First-principles data

## hydroxylated α-cristobalite SiO2(101) (single silanols, 4.9 OH/nm²), O atom (in C6H19AlHfN3O2; bonded to Al and Hf) of the adsorbed product of the step Al-O-H* + Hf(NMe2)4 → Al-O-Hf(NMe2)3* + HNMe2 (earlier: AlMe3 monomer binds at O-H and loses Me as CH4, then H2O replaces the grafted group's Me with OH, releasing CH4 (twice)), adsorption density 0.61 nm⁻²
HSE06 ΔSCF on r2SCAN+rVV10 geometries results
remark: its lab check passed, but had no case like this; the product may have lower forms
O 1s BE (vs. E_vac of the adsorbate-free surface, one-point calibration to experiment): 535.97 eV
O 1s chemical shift referenced to the substrate's own O 1s line: -1.98 eV